Simulation summary

With r²SCAN+U, we obtain for V₂SiO₅ (Fddd, no. 70) a modulus of rigidity of 73 GPa and a tensile modulus of 195 GPa. Calculations on W₃Tc (Cmmm, no. 65) with DFT-r2SCAN yield a heat of formation of 0.06 eV per atom. Calculations on the (1 5 0) surface of AsTe₅ (Cmmm, no. 65) with r²SCAN+rVV10 yield a surface formation energy of 0.30 J/m2. With DFT-r2SCAN, we obtain for RuIr₄Pd₂Hg₃Ga₆ (Pmmm, no. 47) a V/N of 15.6 Å3/atom. With DFT-r2SCAN, we obtain for La₃Cr₂N₆ (I4/mmm, no. 139) (face: (0 0 1)) a surface energy of the most stable (001) termination of 0.35 J/m2 and a work function of the most stable (001) termination of 2.84 eV. With r²SCANh, we obtain for Ca₂₄PdSn₃O₃₀(O₂) (P4mm, no. 99) a computed band-gap energy of 3.35 eV. Calculations on the (1 1 1) surface of Mo₉O₂₃F₈ (Cm, no. 8) with r²SCAN+U+rVV10 yield a surface formation energy of 0.46 J/m2. Calculations on trippkeite copper(II) metaarsenite with DFT-r2SCAN yield an area-weighted mean surface energy from the Wulff construction of 0.20 J/m2, a Wulff area ratio A_{hkl}/A_total for the dominant form of 72 %, an ECS flatness of 1, a crystal elongation from the Wulff construction of 3.86, an equilibrium morphology sphericity of 0.73 and an E_f of a 5 nm nanoparticle of -1.099 eV per atom. Calculations on HgCdSO₃F₄ (P2₁, no. 4) with HSE06+D3 yield a net magnetization of 0.00 μB per atom. With DFT-r2SCAN, we obtain for HfTi₄N₄ (C2/c, no. 15) a net magnetization of 0.00 μB per atom. Calculations on the (0 0 1) surface of Mg₅Ag₉ (Pmma, no. 51) with DFT-r2SCAN yield a surface formation energy of 0.88 J/m2. With DFT-r2SCAN, we obtain for Na2BiNbO6 (R3) a modulus of rigidity of 36 GPa and a tensile modulus of 93 GPa. Calculations on the (0001) surface of Sc₄TiGe₃ (P3̄1m, no. 162) with DFT-r2SCAN yield a workfunction of 2.99 eV. Calculations on Se on Br's site in AlPaBr6Cl2 (C2) with the study of a defect (r²SCAN+rVV10, against HSE06's band edges) yield a defect formation energy at mid-gap under the most favorable growth conditions of 1.35 eV. Calculations on NaLa3Te4 (P63/mmc) with r²SCAN+rVV10 yield a heat of formation of -1.72 eV per atom. With G0W0@r²SCAN (with r²SCAN's spin-orbit coupling added), we obtain for GaAl3Te6 (P21) a computed min. direct gap (G0W0, incl. SOC) of 2.68 eV and a computed energy of the minimum direct gap above E_g in G₀W₀ with SO coupling of 0.38 eV.